orthorhombic K2TiS3 (potassium titanium sulfide) (space group Amm2, no. 38) was studied in HSE, where its computed direct band gap equals 2.31 eV.

Na3TaO4 (space group P2/c) was studied in HSE, where its computed band gap equals 6.32 eV.